First-principles data

Within r2SCAN+rVV10, a shorted capacitor of polar (Pca21) Hf0.5Zr0.5O2 (001) between RuAl(110) electrodes (8 cation planes thick, ordered alloy, CsCl-type RuAl strained to fit the film, abrupt single-domain model, polarization counted from cubic fluorite, with 1/2 O added and 1/2 H added for each outermost cation at its top interface, polarized away from the top interface, at the interface that the polarization points toward) (remark: not checked against measurements; the film reconstructed here) is found to have an areal density of contacts from the film's O to the electrode's Al of 5.0 per nm², a shortest length of contacts from the film's O to the electrode's Al of 1.83 Å, a mean length of contacts from the film's O to the electrode's Al of 1.92 Å, an areal density of contacts from the film's O to the electrode's Ru of 6.3 per nm², a shortest length of contacts from the film's O to the electrode's Ru of 2.16 Å and a mean length of contacts from the film's O to the electrode's Ru of 2.30 Å.